Computed values

| crystal | space group | case | method | remark | result |
|---|---|---|---|---|---|
| cupric oxide | P4_2/mmc | [001] axis strained by +2.4%, remaining dimensions unchanged | PBE | - | average nearest-neighbor distance 1.981 Å; shortest bond length from O to its first coordination sphere 1.981 Å; maximum first-shell bond length around oxygen 1.981 Å |
| GeInSb3Te7 | P3m1 | same cell size and shape as GeBiSb3Te7 | rev-vdW-DF2 | - | average nearest-neighbor distance 3.019 Å; average nearest-neighbor distance at the 6-coordinate In site 3.046 Å |
| MoSnS4 | - | sheet | PBE | - | average nearest-neighbor distance 2.452 Å; thickness between the outermost atoms 2.864 Å; a 3.471 Å; lattice parameter b 6.500 Å; average nearest-neighbor distance at the 6-coordinate Mo site 2.437 Å |
| Fe2PI | P3m1 | on the lattice of Mn2PI | rev-vdW-DF2 | - | average nearest-neighbor distance 2.388 Å; average distance from the Fe site to its first coordination shell 2.389 Å |
| InGaO3 | R32 | on the lattice of InAlO3 | PBEsol | - | average nearest-neighbor distance 1.989 Å; average nearest-neighbor distance at the 6-coordinate Ga site 1.986 Å |
| Ti8CN7 | Cmmm | under biaxial strain of +3% in the (001) plane, other dimensions fixed | r²SCAN | - | average nearest-neighbor distance 2.125 Å; shortest bond length from Ti to its first coordination sphere 2.125 Å; maximum first-shell bond length around titanium 2.224 Å |
| PdPtSeTe | Pmm2 | same cell size and shape as PdPtSTe | PBEsol | - | average nearest-neighbor distance 2.429 Å; average nearest-neighbor distance at the 4-coordinate Se site 2.404 Å |
| ZnCu2P2 | I4/mmm | same cell size and shape as LiCu2P2 | PBEsol | - | average nearest-neighbor distance 2.369 Å; average nearest-neighbor distance at the 16-coordinate Zn site 2.982 Å |
| Mg3ZnCd2S3Se3 | Cm | [010] axis strained by +3%, remaining dimensions unchanged | r²SCAN | - | average nearest-neighbor distance 2.480 Å; shortest bond length from S to its first coordination sphere 2.390 Å; maximum first-shell bond length around sulfur 2.617 Å |
| BaCaTi2O6 | Fm-3m | on the lattice of BaSrTi2O6 | PBEsol | - | average nearest-neighbor distance 2.134 Å; average nearest-neighbor distance at the 12-coordinate Ca site 2.788 Å |
| Zr2TaNbN4 | Pmm2 | +2% biaxial strain in the (001) plane, other dimensions held | r²SCAN | - | average nearest-neighbor distance 2.249 Å; shortest bond length from N to its first coordination sphere 2.216 Å; maximum first-shell bond length around nitrogen 2.325 Å |
| ZnSnO3 | C2/m | +0.75% shear strain between [100] and [010] | PBE | - | average nearest-neighbor distance 1.988 Å; shortest bond length from Sn to its first coordination sphere 2.003 Å; maximum first-shell bond length around tin 2.227 Å |
| Ge4SnC3 | P3m1 | under biaxial strain of +1.5% in the (0001) plane, other dimensions fixed | PBE | - | average nearest-neighbor distance 2.012 Å; shortest bond length from Sn to its first coordination sphere 2.207 Å; maximum first-shell bond length around tin 2.207 Å |
| LiAg7 | Fm-3m | sheared by +3% between the [001] and [110] axes | LDA | - | average nearest-neighbor distance 2.785 Å; shortest bond length from Ag to its first coordination sphere 2.785 Å; maximum first-shell bond length around silver 2.844 Å |
| Mg10GeBi | C2 | under biaxial strain of +2.4% in the (001) plane, other dimensions fixed | PBE | - | average nearest-neighbor distance 3.110 Å; shortest bond length from Bi to its first coordination sphere 3.252 Å; maximum first-shell bond length around bismuth 3.343 Å |
| Hf3Zr3SiC2N3 | Cm | under biaxial strain of +1.6% in the (001) plane, other dimensions fixed | PBEsol | - | average nearest-neighbor distance 2.261 Å; shortest bond length from C to its first coordination sphere 2.310 Å; maximum first-shell bond length around carbon 2.404 Å |
| SnGe4Si | C2 | sheared by +5.4% between the [100] and [010] axes | PBEsol | - | average nearest-neighbor distance 2.467 Å; shortest bond length from Sn to its first coordination sphere 2.607 Å; maximum first-shell bond length around tin 2.733 Å |
| TaSnTe4 | - | sheet | PBEsol | - | average nearest-neighbor distance 2.833 Å; thickness between the outermost atoms 4.010 Å; a 3.723 Å; lattice parameter b 13.85 Å; average nearest-neighbor distance at the 3-coordinate Te site 2.864 Å |
| ScNbSe6 | - | sheet | PBEsol | - | average nearest-neighbor distance 2.552 Å; thickness between the outermost atoms 6.490 Å; a 3.479 Å; lattice parameter b 5.236 Å; average nearest-neighbor distance at the 8-coordinate Sc site 2.751 Å |
| ZrHfTi2O8 | P-1 | under biaxial strain of +2% in the (001) plane, other dimensions fixed | PBE | - | average nearest-neighbor distance 2.003 Å; shortest bond length from Ti to its first coordination sphere 1.980 Å; maximum first-shell bond length around titanium 2.093 Å |
| Sc7InN8 | R-3m | sheared by +2.25% between the [0001] and [1-100] axes | PBE | - | average nearest-neighbor distance 2.242 Å; shortest bond length from In to its first coordination sphere 2.276 Å; maximum first-shell bond length around indium 2.349 Å |
| Ga2CS | P3m1 | +3.6% (10-10) biaxial strain | PBEsol | doubtful | average nearest-neighbor distance 2.101 Å; shortest bond length from Ga to its first coordination sphere 1.999 Å; maximum first-shell bond length around gallium 2.081 Å; strain perpendicular to the (10-10) plane -1.545 % |
| Sn3SiSe8 | C2/m | on the lattice of Ti3SiSe8 | PBEsol | - | average nearest-neighbor distance 2.442 Å; average nearest-neighbor distance at the 6-coordinate Sn site 2.588 Å |
| LuSiGeNbO8 | I-4m2 | same cell size and shape as LaSiGeNbO8 | LDA | - | average nearest-neighbor distance 1.789 Å; average nearest-neighbor distance at the 8-coordinate Lu site 2.306 Å |
| B4N2AsP | P1 | [001] axis strained by +2%, remaining dimensions unchanged | PBEsol | - | average nearest-neighbor distance 1.628 Å; shortest bond length from P to its first coordination sphere 1.898 Å; maximum first-shell bond length around phosphorus 2.019 Å |
| TiCoPtAl | P4mm | same cell size and shape as TiCoNiAl | PBEsol | - | average nearest-neighbor distance 2.469 Å; average nearest-neighbor distance at the 14-coordinate Pt site 2.725 Å |
| B2NAs | C2/m | same cell size and shape as B2NP | r²SCAN+rVV10 | doubtful: the cells may differ in a second way, such as a distortion that only some of them made, so their differences needn't come from the stated change | average nearest-neighbor distance 1.606 Å; average nearest-neighbor distance at the 3-coordinate As site 2.069 Å |
| In2ScAlN4 | I-4 | same cell size and shape as In2GaAlN4 | r²SCAN | - | average nearest-neighbor distance 1.954 Å; average nearest-neighbor distance at the 4-coordinate Sc site 2.056 Å |
| Li4Fe3CoO8 | R-3m | [0001] axis strained by +1%, remaining dimensions unchanged | PBEsol | - | average nearest-neighbor distance 2.004 Å; shortest bond length from Co to its first coordination sphere 1.937 Å; maximum first-shell bond length around cobalt 1.937 Å |
| CoNi2Si6 | Immm | under biaxial strain of -1.5% in the (001) plane, other dimensions fixed | PBEsol | - | average nearest-neighbor distance 2.280 Å; shortest bond length from Si to its first coordination sphere 2.277 Å; maximum first-shell bond length around silicon 2.311 Å |
| CdPbTe2 | P3m1 | same cell size and shape as CdHgTe2 | r²SCAN | - | average nearest-neighbor distance 2.793 Å; average nearest-neighbor distance at the 4-coordinate Pb site 2.987 Å |
| Hf2SSe2Te | P3m1 | sheared by +3.38% between the [11-20] and [0001] axes | r²SCAN+D3(BJ) | - | average nearest-neighbor distance 2.658 Å; shortest bond length from Hf to its first coordination sphere 2.558 Å; maximum first-shell bond length around hafnium 2.871 Å |